## Sc3FeC3 (space group Cmcm), Pt substituting for Fe, 1 in 4
DFT (r2SCAN) results
density of states within about 0.4 eV of the Fermi energy: 0.454 states/eV per atom
spin polarization P close to the Fermi level: 12.28 %
total spin moment m_s of the cell: 3.728 μ_B
maximum site-projected spin moment: 1.493 μ_B

## cubic Ti3HfCN3 (space group Pm-3m), neutral interstitial N (N_i), simulation box of 32 atoms
DFT (r2SCAN) results
density of states within about 0.4 eV of the Fermi energy: 0.350 states/eV per atom

## orthorhombic dicalcium cuprate (space group Immm), Ca-site Y (Y_Ca), x_Y = 10%
hybrid DFT (HSE06) results
density of states within about 0.4 eV of the Fermi energy: 0.125 states/eV per atom

## TaNi4P2 (space group P42/mnm), neutral Ni vacancy, 28-atom cell
SOGGA results
density of states within about 0.4 eV of the Fermi energy: 0.660 states/eV per atom

## HfZrTa4 (space group F-43m)
TPSS results
density of states within about 0.4 eV of the Fermi energy: 1.858 states/eV per atom

## hexagonal HfZrNbN3 (space group P-6m2)
hybrid DFT (HSE06) results
density of states within about 0.4 eV of the Fermi energy: 0.155 states/eV per atom

## triclinic Pb3Sn2HgTe6 (space group P-1), Te-site Bi (Bi_Te) (next to 3 Pb and 3 Sn), 1 out of 18
HISS results
density of states within about 0.4 eV of the Fermi energy: 0.215 states/eV per atom

## trigonal Ta11CdSe24 (space group P31m)
HSEsol results
density of states within about 0.4 eV of the Fermi energy: 0.473 states/eV per atom

## monoclinic molybdenum monoboride (space group C2/c), Mo-site Ru (Ru_Mo), 1 out of 14
r²SCAN+SOC results
density of states within about 0.4 eV of the Fermi energy: 0.420 states/eV per atom

## V3RhAu (space group I4mm), Ag substituting for Rh, 1 in 5
hybrid DFT (HSE06) results
density of states within about 0.4 eV of the Fermi energy: 0.516 states/eV per atom

## hexagonal tricobalt nitride, N-site P (P_N), 1 out of 6
DFT (LDA) results
density of states within about 0.4 eV of the Fermi energy: 1.319 states/eV per atom
spin polarization P close to the Fermi level: -34.49 %
total spin moment m_s of the cell: 12.33 μ_B
maximum site-projected spin moment: 0.761 μ_B

## rhombohedral Zr4NbC2N3 (space group R3m), Zr-site Sn (Sn_Zr) (site 2 of 4), x_Sn = 25%
DFT (LDA) results
density of states within about 0.4 eV of the Fermi energy: 0.221 states/eV per atom

## tetragonal PdNiGe (space group P4/nmm), Ge-site Ag (Ag_Ge), 1 out of 8
SCAN results
density of states within about 0.4 eV of the Fermi energy: 0.341 states/eV per atom

## tetragonal In4NPAs2 (space group P-42m), neutral vacancy on the In sublattice (V_In), simulation box of 32 atoms
N12 results
density of states within about 0.4 eV of the Fermi energy: 0.369 states/eV per atom

## trigonal Ta3Si5C8 (space group P3m1), Ta-site Nb (Nb_Ta) (site 1 of 3), x_Nb = 16.7%
DFT-PBEsol results
density of states within about 0.4 eV of the Fermi energy: 0.321 states/eV per atom

## cubic Sr3Nb4O12 (space group Im-3), neutral Sr antisite on the Nb site (Sr_Nb), simulation box of 38 atoms
optB88-vdW results
density of states within about 0.4 eV of the Fermi energy: 0.083 states/eV per atom